An O atom (neighbours Ga at 1.89 Å (which has 5 O), Zn at 2.07 Å (5 O), Zn at 2.09 Å (4 O), In at 2.14 Å (5 O)) in amorphous multicomponent oxide with In, Ga and Zn cations in a mole ratio of 2:1:1 (defect-free, melt-quenched sample 6, broadened by 1 eV, energy scale aligned to the experimental peak of ZnO) was studied in r²SCAN with half a core hole (remark: such values missed their lab check; a learned potential made the glass), where its oxygen K-edge XAS onset (0.25 Mb cross-section threshold) equals 532.34 eV, its center of mass of the O K-edge XAS spectrum between 528 and 548 eV equals 538.75 eV, its photon energy of the 1st of 2 absorption maxima at the oxygen K edge equals 535.3 eV and its absorption peak position E_peak at the O K edge (peak 2 of 2) equals 537.8 eV.
the reaction CH3C* → CH3* + C* on theta-CuAl2(101) with mixed Al/Cu termination was studied in harmonic transition-state theory on optB88-vdW//rev-vdW-DF2 (remark: the same calculation in rev-vdW-DF2 missed its lab check on barriers), where its log10(k1/s⁻¹), forward step, T = 200 °C equals -1.4, its log10(k1/s⁻¹), forward step, T = 300 °C equals 1.2 and its log10(k1/s⁻¹), forward step, T = 400 °C equals 3.0.
Within r²SCAN+rVV10, the ligand transfer F* + AlCl(CH3)2 → CH3* + AlFCl(CH3), which hands CH3 to a top Ca atom (originally bonded to 7 F) on CaF2 (111) surface (simulation cell with a 1.52 nm² cross-section parallel to the surface) (remark: this method missed its lab check on barriers; a lower path may exist; no saddle was found; the barrier may be largely the molecule's release from another site) is found to have an activation barrier relative to the adsorbed state of 3.03 eV.
Within HSE06 ΔSCF on r²SCAN+rVV10 geometries, a surface Hf atom (bonded to 6 O, and to O of the adsorbate; 1.0 Å below the adsorbate-free surface's top heavy atom) beside intact adsorbed hexafluoroacetylacetone (enol) on hydroxyl-covered monoclinic HfO2(001) with a bridging OH density of 7.6 × 10¹⁴ cm⁻² (coverage = 0.95/nm2) (remark: its lab check passed, but had no case like this; its calibration, in a metal, may not carry over; at best metastable, as a reacted form is lower; less sure for a transition metal in a compound) is found to have a Hf 4f7/2 binding energy (referenced to the vacuum level of the adsorbate-free surface, calibrated to one measured line) of 21.38 eV.
Within HSE06 on r²SCAN geometries, an O atom (bonded to 3 In and 1 Ga at 1.90 to 2.26 Å) in non-crystalline In-Ga oxide of metal composition In:Ga = 2:1 (non-defective cell, melt-quench realization 4) (remark: such values missed their lab check; a learned potential made the glass) is found to have a ¹⁷O QCC (C_Q) of -3.33 MHz.
The removal of one surface atom as SiF4(g) on structurally rearranged amorphous SiO2 carrying free OH groups after adsorbing 5.5 HF molecules per square nanometer (simulation cell with a 1.45 nm² cross-section parallel to the surface) was studied in HSE06//r²SCAN+rVV10 (remark: not checked against measurements; a rebuilt layer, which a real surface needn't reach; an upper bound; one patch of a glass that a learned potential made), where its energy required for removal at the least strongly held site found, any ligands being taken from the surface equals 1.06 eV.
Within r²SCAN on HSE06 geometries, the S_{C}–N_{C} center in diamond (carbon) (charge 0, spin 1/2, about Cs symmetry, nucleus: C with 4 C at 1.53 to 1.57 Å, 2.89 Å from the atom with the most spin, mean of 2 alike) (remark: this charge is never the stable one) is found to have a local spin population from Voronoi analysis of 0.009 electrons.
Within ωB97X-D3(BJ), the TS for the homogeneous vapor-phase exchange of ligands that converts RuHCl3 and SiH4 into RuH2Cl2 and SiH3Cl (on the S = 0 spin surface) (remark: spin-contaminated) is found to have a r_Ru–Cl (breaking bond) of 2.39 Å, a Mayer bond order (MBO) of the Ru–Cl bond being broken of 0.69, a r_Si–H (breaking bond) of 1.97 Å, a Mayer bond order (MBO) of the Si–H bond being broken of 0.19, a forming Ru–H bond length of 1.58 Å and a Mayer bond order between the bond-forming Ru and H atoms of 0.74.
The N_{O}–La_{Zr} center in HfZrO4 (HZO) in Pc (ordered alloy, lowest-energy configuration for each charge state) was studied in HSE06 (remark: not checked against measurements), where its hydrostatic strain-induced shift in formation energy for charge state q = +2 at ΔV/V = -1.5%, with EF at the valence band maximum equals 365 meV, its hydrostatic strain-induced shift in formation energy for charge state q = +2 at ΔV/V = +1.5%, with EF at the valence band maximum equals -364 meV, its ΔE_form (-2% biaxial strain, (001) plane, q = +2, EF at VBM) equals 774 meV, its ΔE_form (+2% biaxial strain, (001) plane, q = +2, EF at VBM) equals -773 meV, its formation energy change ΔE_form at the VBM for defect charge +2 (uniaxial stress ∥ [100], -1% strain) equals 83 meV and its formation energy change ΔE_form at the VBM for defect charge +2 (uniaxial stress ∥ [100], +1% strain) equals -81 meV.
An ordered monolayer of the alcohol C4H10O (R-OH → RO* + H*, R = butyl, H* on a surface anion) on bare (110) surface of RuO2 (coverage 5.1 molecules nm⁻², 2 per surface cell) was studied in r²SCAN+rVV10 on rev-vdW-DF2 geometries (remark: not checked against measurements; r2SCAN+rVV10's magnetism here may be an artefact; protons moved, so the layer isn't quite the equation's product; without spin, though the layer may be magnetic), where its ΔE_rxn per molecule (vs uncoated surface + gas, negative if favourable) equals -1.89 eV.
Zn_{Si} in Si (silicon) (defect charge of -2) was studied in PBEsol (partly with r²SCAN force constants) + T-matrix (remark: not checked against measurements), where its lowest phonon scattering resonance frequency (sharp or broad) from phase-shift analysis equals 2.7 THz.
a shorted capacitor of polar (Pca21) Hf0.5Zr0.5O2 (111) between Ir(111) electrodes (6 cation planes thick, ordered alloy, fcc Ir strained to fit the film, abrupt single-domain model, polarization counted from cubic fluorite, with 1/2 O removed and 1/2 F added for each outermost cation at its top interface, polarized away from the top interface) was studied in PBEsol with a finer k-mesh on r²SCAN+rVV10 geometries (remark: not checked against measurements; includes any change in the interface's reconstruction), where its energy change from the stoichiometric interface (relative to O2 and F2 at 0 K, uncorrected) equals -0.39 eV per O replaced.
Within optB88-vdW//rev-vdW-DF2, adsorbed H2 on the Ni-terminated δ-phase Ni2Si(100) slab (lattice parameters b < a < c) with a preadsorbed Si coverage of 13.4 nm⁻² (1.05 nm² of surface per periodic cell) (remark: the same calculation in rev-vdW-DF2 missed its lab check on clean surfaces) is found to have a chemisorption or physisorption energy (negative if bound) of -0.10 eV.
Within PBEsol, the solute Ag on the (111) surface of Co (cobalt) in Fm-3m (Ag adsorbed at a threefold hcp site on the terrace, one every 7.3 Å along the step direction, unreconstructed (332) vicinal with 11.3 Å wide terraces and close-packed type-B steps (triangular microfacets)) is found to have a z − z(unrelaxed terrace) of 2.08 Å and a d_min(Ag-Co) of 2.56 Å.
the gas-phase dissociative electron attachment e⁻ + Ti(OMe)3(OSiMe3) → Ti(OMe)2(OSiMe3) + OCH3⁻ was studied in B2GP-PLYP-D3(BJ)//ωB97X-D3(BJ) (remark: not checked against measurements), where its thermochemical reaction threshold ΔE(0 K) equals 2.71 eV.
An O atom (bonded to 4 In; 3.08 Å from the defect) at interstitial H (charge +1; as a hydroxyl; nearest metals In at 2.5 Å, In at 2.6 Å, In at 2.7 Å, In at 2.8 Å and In at 2.9 Å) in am-In2O3 was studied in LAK on r²SCAN geometries (remark: such values missed their lab check; a learned potential made the glass), where its ¹⁷O QCC (C_Q) equals 1.37 MHz.
Within rev-vdW-DF2, the band of the Al-O stretch of OH bonded to two Al and Hf (the higher in wavenumber of 2 such; one mode per cell) at the reacting site before the step O-H* + (O)2HfCl2* → (O)3HfCl* + HCl (earlier: HfCl4 binds at O-H and loses Cl as HCl, then the grafted group loses Cl as HCl to another O-H) on hydroxylated α-Al2O3(0001) slab bearing 15.3 bridging OH per square nanometer of surface (cell covering 1.4 square nanometres) is found to have an average length of the stretching bonds of 1.828 Å.
Within HSE06, the Zn_{Ga}–Mg_{Ga} center in GaN (gallium(III) nitride) (total spin moment of 1 μB in the -1 charge state and 0 μB in the -2 charge state) (remark: the pair isn't bound at some charges; from an extrapolated curve; such barriers missed their lab check, and real ones can be far lower) is found to have an Eb,p (classical, CC diagram, q = -2 before capture) of 0.36 eV.
the gas-phase ligand-exchange reaction Ti(CH3)Cl3 + AlH(CH3)2 → TiHCl3 + Al(CH3)3 was studied in r²SCAN-D4//ωB97X-D3(BJ) (remark: not checked against measurements), where its reaction enthalpy ΔHr (298 K) equals 21.3 kJ mol⁻¹.
Within r²SCAN+rVV10, the reaction Zn(C2H5)2(g) → ZnC2H5* + C2H5* (dissociative adsorption; ZnC2H5 goes to the P atom and C2H5 to the Ga atom) at the two atoms of one dimer (bare Ga and bare P) on clean mixed-dimer 2×4 reconstruction of GaP(001) (calculated in a cell of 2.36 square nanometers) (remark: not checked against measurements) is found to have a ΔE_ads of the pre-reaction complex (negative when bound) of -0.78 eV and a ΔE from reactants at infinite separation to product of -1.62 eV.
interstitial O near the interface of HfO2/SiO2 on Si(001) (0.8 Å into the Si from interface 1, the upper (001) face of Si against SiO2, bonded to 2 Si at charge 0, bonded to 2 Si at charge -2) was studied in r2SCAN (remark: one site in one model; the defect moves or rebonds away from this site; not converged with the cell's size; its depth differs with its charge; the same calculation in HSE06 missed its lab check), where its disproportionation energy U_eff for 2 D^q → D^(q+1) + D^(q−1), q = -1 equals -8.71 eV.
the reaction Al(C2H5)(Cp)* → Al(C2H5)* + (Cp)* on Al-terminated NiAl(100) was studied in harmonic transition-state theory on RPBE//rev-vdW-DF2 (remark: an adsorbate's ring lies on the surface, and has nearly left its metal), where its log10(k1/s⁻¹), forward step, T = 200 °C equals 10.0, its log10(k1/s⁻¹), forward step, T = 300 °C equals 10.6 and its log10(k1/s⁻¹), forward step, T = 400 °C equals 11.0.
Within r²SCAN+rVV10, the reaction PH3(g) → PH2* + H* (dissociative adsorption; PH2 goes to the Al rest atom and H to the Al adatom) at an adatom and the nearest rest atom (bare Al and bare Al) on clean (0001) face of AlN in the (2×2) aluminum-adatom phase (calculated in a cell of 1.00 square nanometers) (remark: this method missed its lab check on barriers; a lower path may exist; one fragment hasn't reached its own site; other bonds change too) is found to have an Ea (reverse) of 1.38 eV.
The band of the Mo-O stretch of O bonded to Mo (mixed with the bend of OH bonded to Si; one mode per cell) at the reacting site after the step O-H* + MoO2Cl2 → O-MoO2Cl* + HCl on 4H-SiC(0001):OH (1 OH per top Si) (cell covering 1.0 square nanometres) was studied in PBEsol (remark: not checked against measurements; an idealized termination; the product may have lower forms), where its infrared band strength per cell for out-of-plane polarisation equals 110 km/mol.